With SevenNet-l3i5 (machine-learned potential), we obtain for rhombohedral NiWF$_6$ (R$\bar{3}$) a volume per atom of 14 Å³ per atom.

Calculations on Sr4YSc7O16 (Pm) (at 2 GPa) with r²SCAN yield a volume per atom of 13 Å³ per atom.

Calculations on orthorhombic Hg$_3$Se$_2$Te (Imm2) with optB88-vdW yield a volume per atom of 33 Å³ per atom.

With optB88-vdW, we obtain for CsIrTe2 (P63/mmc) a volume per atom of 32 Å³ per atom.

With MACE-MPA-0+D3(BJ) (machine-learned potential), we obtain for monoclinic ordered In$_{0.5}$Ga$_{0.25}$Al$_{0.25}$As$_{0.75}$P$_{0.25}$ (Cm) (+2% biaxial strain parallel to (001)) a volume per atom of 25 Å³ per atom.

Calculations on monoclinic ScBi$_3$Se$_4$Cl$_4$ (Cm) with r2SCAN+D3(BJ) yield a volume per atom of 29 Å³ per atom.

Calculations on tetragonal Cu$_3$SbTe$_4$ (I$\bar{4}$2m) with LDA yield a volume per atom of 27 Å³ per atom.

Calculations on Sc2PbGe (Pm) with BEEF-vdW yield a volume per atom of 23 Å³ per atom.

Calculations on trigonal RbGaGeBr$_6$ (P312) with LAK yield a volume per atom of 35 Å³ per atom.

With r²SCAN, we obtain for orthorhombic ordered Sn$_{0.6}$Si$_{0.4}$ (Imm2) (-1% axial strain in the [010] direction) a volume per atom of 28 Å³ per atom.

With HSE06, we obtain for tetragonal K$_2$Ca$_2$SbBi (P4mm) a volume per atom of 40 Å³ per atom.

With r²SCAN, we obtain for tetragonal ordered In$_{0.2}$Ga$_{0.8}$P (I$\bar{4}$m2) a volume per atom of 21 Å³ per atom.

With GGA-PBEsol, we obtain for trigonal Fe$_9$Al$_2$Zn (P$\bar{3}$m1) a volume per atom of 12 Å³ per atom.

With GGA-PBEsol, we obtain for Ta2SiGe (Cmmm) a volume per atom of 16 Å³ per atom.

Calculations on Ca3Sn2O7 (Cmmm) with r2SCAN+rVV10 yield a volume per atom of 13 Å³ per atom.

With GGA-PBEsol, we obtain for rhombohedral gallium antimonide (R$\bar{3}$m) (+1% axial strain in the [0001] direction) a volume per atom of 29 Å³ per atom.

Calculations on trigonal WTe$_2$O$_8$ (P$\bar{3}$m1) with rVV10 yield a volume per atom of 14 Å³ per atom.

Calculations on orthorhombic V$_3$Ag (Cmmm) with HSE06 yield a volume per atom of 14 Å³ per atom.

With GGA-PBEsol, we obtain for monoclinic ordered Sc$_2$P$_{0.5}$As$_{0.5}$Bi (P2/m) a volume per atom of 22 Å³ per atom.

With OFR2, we obtain for Cr2AlB2 (Cmmm) a volume per atom of 9 Å³ per atom.

Calculations on tetragonal NbCuIn$_2$ (P4/mmm) with r²SCAN yield a volume per atom of 18 Å³ per atom.

With BLYP, we obtain for tetragonal BaMg (P4/mmm) a volume per atom of 42 Å³ per atom.

Calculations on monoclinic ordered PbS$_{0.8}$Te$_{0.2}$ (C2/m) with HSE06 yield a volume per atom of 28 Å³ per atom.

Calculations on tetragonal AgPN$_2$ (I$\bar{4}$2d) (P = 8 GPa) with GGA-PBEsol yield a volume per atom of 10 Å³ per atom.